{"compound": "2H-WS2:Ta (P63/mmc, [Ta] = 7.7×10²⁰ cm⁻³, 4.17% of W sites)", "system": "bulk layered material, ordered neutral dopants, lattice constants fixed at pristine r2SCAN+rVV10 values, SOC neglected", "method": "r2SCAN on r2SCAN+rVV10 geometries", "remark": "not checked against measurements", "free holes per dopant": 1}
{"compound": "Si3Ge (P-4m2) with B on 2.08% of the Si sites (7.5×10²⁰ cm⁻³)", "system": "ordered alloy, periodic array of neutral dopants, site beside 4 Si, at the undoped r2SCAN lattice, site symmetry -42m, no spin-orbit coupling", "method": "HSE06 on r2SCAN geometries", "remark": "not checked against measurements; another form is close in energy, and other methods may prefer it", "free holes per dopant": 1}
{"compound": "F-43m GaAs host with cadmium incorporated at 3.12% of the gallium lattice positions (6.9×10²⁰ cm⁻³)", "system": "without spin-orbit coupling, periodic arrangement of neutral dopant atoms, undoped bulk r2SCAN cell dimensions", "method": "TASK on r2SCAN geometries", "remark": "not checked against measurements", "free holes per dopant": 1}
{"compound": "crystalline Si3Ge (P-4m2) with 7.5×10²⁰ cm⁻³ of Al impurities at 6.25% Ge-site occupancy", "system": "ordered-alloy model without spin-orbit coupling, periodic arrangement of neutral dopant atoms, undoped bulk r2SCAN cell dimensions", "method": "TASK on r2SCAN geometries", "remark": "not checked against measurements", "free holes per dopant": 1}
{"compound": "Si (Fd-3m) with Al on 1.85% of the Si sites (9.2×10²⁰ cm⁻³)", "system": "periodic array of neutral dopants, at the undoped r2SCAN lattice, no spin-orbit coupling", "method": "HSE06 on r2SCAN geometries", "remark": "not checked against measurements", "free holes per dopant": 1, "calculated energy gap of the pure host crystal [eV]": 1.149}
{"compound": "Si3Ge (P-4m2) with In on 2.08% of the Ge sites (2.5×10²⁰ cm⁻³)", "system": "ordered alloy, periodic array of neutral dopants, at the undoped r2SCAN lattice, no spin-orbit coupling", "method": "TASK on r2SCAN geometries", "remark": "not checked against measurements", "free holes per dopant": 1}
{"compound": "InAs (space group F-43m) doped with Be to 1.1×10²¹ cm⁻³ (6.25% substitution of In)", "system": "non-SOC calculation, ordered array of charge-neutral dopants, undoped r2SCAN+rVV10 cell parameters", "method": "DFT-r2SCAN", "remark": "not checked against measurements", "free holes per dopant": 1}
{"compound": "Ga-doped Si (Fd-3m, 7.7×10²⁰ cm⁻³, 1.56 at.% substitutional Ga)", "system": "without spin-orbit coupling, periodic arrangement of neutral dopant atoms, undoped bulk r2SCAN cell dimensions", "method": "LAK on r2SCAN geometries", "remark": "not checked against measurements", "free holes per dopant": 1}
{"compound": "In-doped Si (Fd-3m, 2.3×10²⁰ cm⁻³, 0.463 at.% substitutional In)", "system": "without spin-orbit coupling, periodic arrangement of neutral dopant atoms, undoped bulk r2SCAN cell dimensions", "method": "LAK on r2SCAN geometries", "remark": "not checked against measurements", "free holes per dopant": 1}
{"compound": "InP (F-43m) with Mg on 1.56% of the In sites (3.1×10²⁰ cm⁻³)", "system": "periodic array of neutral dopants, at the undoped r2SCAN+rVV10 lattice, no spin-orbit coupling", "method": "DFT-r2SCAN", "remark": "not checked against measurements", "free holes per dopant": 1}
{"compound": "2H-WSe2 (space group P63/mmc) doped with 2.0×10²¹ cm⁻³ tantalum occupying 12.5% of the tungsten sites", "system": "bulk layered material, ordered neutral dopants, lattice constants fixed at pristine r2SCAN+rVV10 values, SOC neglected", "method": "r2SCAN on r2SCAN+rVV10 geometries", "remark": "not checked against measurements", "free holes per dopant": 1}
{"compound": "GaAs (F-43m) with Mg on 1.56% of the Ga sites (3.4×10²⁰ cm⁻³)", "system": "periodic array of neutral dopants, at the undoped r2SCAN lattice, no spin-orbit coupling", "method": "LAK on r2SCAN geometries", "remark": "not checked against measurements", "free holes per dopant": 1}
{"compound": "2H-MoSe2:P (P63/mmc, [P] = 6.7×10²⁰ cm⁻³, 2.08% of Se sites)", "system": "bulk layered material, ordered neutral dopants, lattice constants fixed at pristine r2SCAN+rVV10 values, SOC neglected", "method": "r2SCAN on r2SCAN+rVV10 geometries", "remark": "not checked against measurements", "free holes per dopant": 1}
{"compound": "GaN (P63mc) with Be on 2.08% of the Ga sites (9.2×10²⁰ cm⁻³)", "system": "periodic array of neutral dopants, at the undoped r2SCAN lattice, no spin-orbit coupling", "method": "LAK on r2SCAN geometries", "remark": "not checked against measurements", "free holes per dopant": 1}
{"compound": "2H-WSe2 (space group P63/mmc) with V replacing 2% of the W atoms (3.2×10²⁰ cm⁻³)", "system": "bulk layered material, ordered neutral dopants, lattice constants fixed at pristine r2SCAN+rVV10 values, SOC neglected", "method": "r2SCAN on r2SCAN+rVV10 geometries", "remark": "not checked against measurements", "free holes per dopant": 1}
{"compound": "F-43m SiGe host with indium incorporated at 3.7% of the germanium lattice positions (8.7×10²⁰ cm⁻³)", "system": "ordered-alloy model without spin-orbit coupling, periodic arrangement of neutral dopant atoms, undoped bulk r2SCAN cell dimensions", "method": "LAK on r2SCAN geometries", "remark": "not checked against measurements", "free holes per dopant": 1}
{"compound": "GaN:Cd (P6₃mc) with [Cd] = 9.2×10²⁰ cm⁻³ (2.08% of Ga sites)", "system": "without spin-orbit coupling, periodic arrangement of neutral dopant atoms, undoped bulk r2SCAN cell dimensions", "method": "TASK on r2SCAN geometries", "remark": "not checked against measurements", "free holes per dopant": 1}
{"compound": "F-43m GaAs host with magnesium incorporated at 3.12% of the gallium lattice positions (6.9×10²⁰ cm⁻³)", "system": "without spin-orbit coupling, periodic arrangement of neutral dopant atoms, undoped bulk r2SCAN cell dimensions", "method": "DFT-r2SCAN", "remark": "not checked against measurements", "free holes per dopant": 1}
{"compound": "Al-doped Ge (Fd-3m, 8.1×10²⁰ cm⁻³, 1.85 at.% substitutional Al)", "system": "neutral dopants in a periodic supercell, undoped r2SCAN lattice parameters, without SOC, CBM taken at L", "method": "DFT-r2SCAN", "remark": "not checked against measurements", "free holes per dopant": 1}
{"compound": "P63mc 4H-SiC with 2.78% Al occupancy of the Si sublattice (1.3×10²¹ cm⁻³)", "system": "uncharged dopants in a regular array, each on a hexagonal site next to 4 carbon atoms, r2SCAN lattice as before doping, 3m symmetry at the dopant, SOC ignored", "method": "TASK on r2SCAN geometries", "remark": "not checked against measurements; another form is close in energy, and other methods may prefer it", "free holes per dopant": 1}
{"compound": "F-43m SiGe host with aluminum incorporated at 0.926% of the silicon lattice positions (2.2×10²⁰ cm⁻³)", "system": "ordered-alloy model without spin-orbit coupling, periodic arrangement of neutral dopant atoms, undoped bulk r2SCAN cell dimensions", "method": "TASK on r2SCAN geometries", "remark": "not checked against measurements", "free holes per dopant": 1}
{"compound": "3C-SiC (F-43m) with B on 3.12% of the C sites (1.5×10²¹ cm⁻³)", "system": "periodic array of neutral dopants, at the undoped r2SCAN lattice, no spin-orbit coupling", "method": "DFT-r2SCAN", "remark": "not checked against measurements; one dopant per cell can't show mixed charge states", "free holes per dopant": 1}
{"compound": "zinc-blende SiC (3C, F-43m) with 6.25% In substitution on the Si sublattice (3.0×10²¹ dopants/cm³)", "system": "without spin-orbit coupling, periodic arrangement of neutral dopant atoms, undoped bulk r2SCAN cell dimensions", "method": "TASK on r2SCAN geometries", "remark": "not checked against measurements; one dopant per cell can't show mixed charge states", "free holes per dopant": 1}
{"compound": "InP (F-43m) with C on 3.12% of the P sites (6.1×10²⁰ cm⁻³)", "system": "periodic array of neutral dopants, at the undoped r2SCAN+rVV10 lattice, no spin-orbit coupling", "method": "HSE06 on r2SCAN geometries", "remark": "not checked against measurements", "free holes per dopant": 1, "calculated energy gap of the pure host crystal [eV]": 1.397}
{"compound": "F-43m InAs host with silicon incorporated at 3.7% of the arsenic lattice positions (6.6×10²⁰ cm⁻³)", "system": "non-SOC calculation, ordered array of charge-neutral dopants, undoped r2SCAN+rVV10 cell parameters", "method": "LAK on r2SCAN geometries", "remark": "not checked against measurements", "free holes per dopant": 1}
{"compound": "crystalline Si3Ge (P-4m2) with 3.8×10²⁰ cm⁻³ of Al impurities at 3.12% Ge-site occupancy", "system": "ordered-alloy model without spin-orbit coupling, periodic arrangement of neutral dopant atoms, undoped bulk r2SCAN cell dimensions", "method": "DFT-r2SCAN", "remark": "not checked against measurements", "free holes per dopant": 1}
{"compound": "F-43m GaAs host with germanium incorporated at 1.56% of the arsenic lattice positions (3.4×10²⁰ cm⁻³)", "system": "without spin-orbit coupling, periodic arrangement of neutral dopant atoms, undoped bulk r2SCAN cell dimensions", "method": "DFT-r2SCAN", "remark": "not checked against measurements", "free holes per dopant": 1}
{"compound": "Si (Fd-3m) with Ga on 0.781% of the Si sites (3.9×10²⁰ cm⁻³)", "system": "periodic array of neutral dopants, at the undoped r2SCAN lattice, no spin-orbit coupling", "method": "DFT-r2SCAN", "remark": "not checked against measurements", "free holes per dopant": 1}
{"compound": "F-43m SiGe host with aluminum incorporated at 0.926% of the germanium lattice positions (2.2×10²⁰ cm⁻³)", "system": "ordered-alloy model without spin-orbit coupling, periodic arrangement of neutral dopant atoms, undoped bulk r2SCAN cell dimensions", "method": "TASK on r2SCAN geometries", "remark": "not checked against measurements", "free holes per dopant": 1}
{"compound": "2H-WSe2 (P63/mmc) with As on 1.56% of the Se sites (5.0×10²⁰ cm⁻³)", "system": "bulk layered crystal, periodic array of neutral dopants, at the undoped r2SCAN+rVV10 lattice, no spin-orbit coupling", "method": "LAK on r2SCAN+rVV10 geometries", "remark": "not checked against measurements", "free holes per dopant": 1}
{"compound": "F-43m InP host with germanium incorporated at 3.12% of the phosphorus lattice positions (6.1×10²⁰ cm⁻³)", "system": "non-SOC calculation, ordered array of charge-neutral dopants, undoped r2SCAN+rVV10 cell parameters", "method": "DFT-r2SCAN", "remark": "not checked against measurements", "free holes per dopant": 1}
{"compound": "2H-WSe2:Nb (P63/mmc, [Nb] = 6.7×10²⁰ cm⁻³, 4.17% of W sites)", "system": "bulk layered material, ordered neutral dopants, lattice constants fixed at pristine r2SCAN+rVV10 values, SOC neglected", "method": "HSE06 on r2SCAN+rVV10 geometries", "remark": "not checked against measurements", "free holes per dopant": 1, "calculated energy gap of the pure host crystal [eV]": 1.497}